Calculated properties

| Crystal | Symmetry | System | Functional | Result |
|---|---|---|---|---|
| orthorhombic BaSrPtH₆ | Pcca | - | r2SCAN meta-GGA | formation energy per atom -0.7 eV per atom |
| orthorhombic Zr₃NiPd₂ | Cmcm | - | r2SCAN meta-GGA | formation energy per atom -0.6 eV per atom |
| monoclinic Li₃NbO₄ | P2/c | - | HSE06 hybrid DFT | theoretical minimum vertical gap between the valence and conduction bands 5.67 eV; mass density 3.98 g/cm^3 |
| Co4Se3S5 | R3 | - | r2SCAN meta-GGA | atomic volume 15 Å3/atom |
| TlTaO3 | Fd-3m | - | r2SCAN meta-GGA | compression modulus 149 GPa |
| rhombohedral CsHg₂I₅ | R32 | - | r2SCAN+rVV10 | formation energy per atom -0.7 eV per atom |
| Cs6NaSbTe | Imm2 | - | r2SCAN meta-GGA | magnetization M 0.0 μB per atom |
| RbCoCl3 | P4/mmm | double counting: following, kelvin: 600 | PBEsol+DMFT at 600 K | proportion of states on the magnetic ions at the poorer edge of the DMFT band gap, defined as 0 if the gap is absent or set by a broad band 81 % |
| tetragonal FeAsO₄ | I4₁md | - | r2SCAN+U | signed distance to the hull of all other phases (positive above) 61 meV atom⁻¹ |
| cubic K₂NiFe(CN)₆ | - | - | r2SCAN meta-GGA | mass density 2.21 g/cm^3; signed distance to the hull of all other phases (positive above) 86 meV atom⁻¹; crystal binding energy relative to isolated atoms 5.47 eV per atom |
| VTcF6 | R-3 | - | PBE+U | atomic volume 15 Å3/atom |
| triclinic Fr₅Cu₄O₇(O₂) | P1 | - | r2SCAN meta-GGA | atomic volume 24 Å3/atom |